WCo4Rh4 (space group Cm), biaxially strained by +2% in the (100) plane
functional: DFT-r2SCAN
magnetic moment: 0.94 μB/atom

MnFeCo3PtNi2 (space group P2/m)
functional: DFT-HSE06
magnetic moment: 1.77 μB/atom

Ba2LaRuO6 (space group R-3), +2% axial strain in the [0001] direction
functional: mBJ
magnetic moment: 0.30 μB/atom

H4FeO2Br2 (space group C2/m), 90° spiral spin structure
functional: DFT (LDA)
magnetic moment: 0.00 μB/atom

BaVS2H (space group P4/mmm)
functional: DFT-r2SCAN
magnetic moment: 0.00 μB/atom

CoFe2Zn (space group P4mm)
functional: PBEsol+SOC
magnetic moment: 1.49 μB/atom

La2CuN3 (space group Immm)
functional: optB88-vdW
magnetic moment: 0.00 μB/atom

VTiMoS6 (space group P3m1)
functional: r²SCAN+D3(BJ)
magnetic moment: 0.11 μB/atom

V2Pt3S4Se6 (space group P3m1), -1.5% biaxial strain in the (0001) plane
functional: r²SCAN+D3(BJ)
magnetic moment: 0.15 μB/atom

Mn5Ga3 (space group I4/mcm)
functional: DFT-PBEsol
magnetic moment: 1.35 μB/atom

YRu3AlSb (space group P-6m2)
functional: vdW-DF-C09
magnetic moment: 0.06 μB/atom

ZrRuMnAl (space group F-43m), -0.8% axial strain in the [001] direction
functional: DFT (LDA)
magnetic moment: 0.47 μB/atom

Mn4CuTe8 (space group F-43m)
functional: DFT-HSE06
magnetic moment: 1.02 μB/atom

V2CoNiSi2 (space group P-4m2), +1% biaxial strain in the (001) plane
functional: mBEEF
remark: doubtful
magnetic moment: 0.17 μB/atom

RuCo2NiGe2 (space group P3m1)
functional: DFT-r2SCAN
magnetic moment: 0.51 μB/atom

CoNiCu3 (space group Cm)
functional: DFT-r2SCAN
magnetic moment: 0.48 μB/atom

TiNi3Si2 (space group P-6m2)
functional: DFT-PBEsol
magnetic moment: 0.05 μB/atom

LiMnIrO6 (space group P312)
functional: DFT-r2SCAN
remark: doubtful
magnetic moment: 0.11 μB/atom

CuHfO3 (space group R-3)
functional: MS2
magnetic moment: 0.20 μB/atom

Nb6Co7 (space group R-3m), on the lattice of Nb6Pd7
functional: DFT-r2SCAN
magnetic moment: 0.95 μB/atom

Co4PtCu (space group P-6)
functional: HSEsol
magnetic moment: 1.39 μB/atom

NiCu (space group P3m1), under 4 GPa
functional: rSCAN
magnetic moment: 0.28 μB/atom

Ce2PdIn8 (space group P4/mmm), under 4 GPa
functional: DFT-r2SCAN
magnetic moment: 0.17 μB/atom

Nb2MnSe4 (space group C2/m), spins alternating (010) planes
functional: DFT-r2SCAN
magnetic moment: 0.00 μB/atom

Cr7Ga3 (space group C2/m), +3% axial strain in the [010] direction
functional: DFT-PBEsol
remark: doubtful
magnetic moment: 0.26 μB/atom

Y6RuO12 (space group R-3)
functional: optPBE-vdW
magnetic moment: 0.11 μB/atom

Ni2VTaO6 (space group R3)
functional: OFR2
magnetic moment: 0.20 μB/atom

MnFeNi4Ga2 (space group P4/mmm), +3% axial strain in the [001] direction
functional: AM05
magnetic moment: 0.94 μB/atom

TiHf2VO8 (space group C222)
functional: HSEsol
magnetic moment: 0.08 μB/atom

Hf2Co2Pt (space group P4/mbm)
functional: DFT-r2SCAN
magnetic moment: 0.30 μB/atom

Zr2FeIn3 (space group P63/mmc), same cell size and shape as Zr2FeAl3
functional: LDA+SOC
magnetic moment: 0.02 μB/atom

Ba2MnSeO6 (space group P4/mmm)
functional: DFT-HSE06
remark: not the ground state
magnetic moment: 0.36 μB/atom